Computed values

[HSE06-D3(BJ)//r2SCAN+rVV10 with a ωB97M-V cluster correction] α-cristobalite SiO2(101) surface with 4.9 single silanols/nm², etch step (*CH2)SiF3 + H2O(g) → *CH3 + SiF3(OH)(g) (H2O breaking the last Si-C back bond), 1.63 nm² slab model (remark: not checked against measurements): ΔE_ads prior to reaction (< 0 when bound) = -0.57 eV, reaction energy from separated reactants to separated products = -0.63 eV, reaction energy from separated reactants to adsorbed products = -1.31 eV, desorption energy E_des of the volatile product = 0.69 eV